DFT results

With DFT-HSE06, we obtain for the As_O defect in LaYO₃ in P6̄m2 (substitution level 1/18) a substitution energy of 6.9 eV.
Calculations on Au substituting for V in CV2 in P-3m1 (1 in 18) with DFT-PBEsol yield a substitution energy of 2.9 eV.
With DFT-PBEsol, we obtain for the Nb_Hf defect (next to 2 S, 2 Se and 2 Te) in Hf₂S₂SeTe in Pm (substitution level 1/8) (remark: doubtful: it includes the strain energy of another functional's geometry) a substitution energy of 1.8 eV.
Calculations on Ni substituting for Cu in CsCu4S3 in P4/mmm (1 in 16) with SOGGA (remark: doubtful: it includes the strain energy of another functional's geometry) yield a substitution energy of 0.1 eV.